LAK + Landauer transport gives C on the Si site at the (111) twin boundary in MnP-type NiSi (GB solute coverage = 0.88 atoms nm⁻²) (remark: the same calculation in r2SCAN missed its lab check on pure metals' clean boundaries; may not be converged) an added area-specific resistance vs. the undoped boundary of 0.020 fΩ m², an area-normalized resistance of 1.65 fΩ m², a R̄ of 50.1 % and an areal Landauer conductance of 0.3033 ×10¹⁵ S/m². PBEsol+SOC + Landauer transport predicts that H solute at the fcc Ir Σ5 (001) twist boundary (interstitial solute, 1.35×10¹⁴ atoms/cm²) (remark: the same calculation in r2SCAN missed its lab check on pure metals' clean boundaries; may not be converged) has an added area-specific resistance vs. the undoped boundary of 0.012 fΩ m², an area-normalized resistance of 0.624 fΩ m², a R̄ of 54.5 % and an areal Landauer conductance of 0.8739 ×10¹⁵ S/m².